Simulation summary

At the rev-vdW-DF2//r²SCAN+rVV10 level, tris(dimethylamino)silane adsorbed on a full inhibitor layer of aniline (bound by aniline → C6H6N* + ½ H2; 2.0 per nm²) on clean tungsten (110) surface (1.48 nm² of surface per supercell) (remark: not checked against measurements; its electronic state is in doubt) shows a molecular adsorption energy (negative if bound) of -0.85 eV.

According to rev-vdW-DF2//r²SCAN+rVV10, trichloro(cyclopentadienyl)hafnium adsorbed on a full inhibitor layer of bis(dimethylamino)dimethylsilane (bound by SiMe2(NMe2)2 + H* → SiC4H12N* + C2H7N; 2.1 per nm²) on amorphous SiO2 surface with an OH density of 4.1 nm⁻² (1.45 nm² of surface per supercell) (remark: not checked against measurements; one patch of a glass that a learned potential made; the slab has a lower form) has a molecular adsorption energy (negative if bound) of -0.71 eV.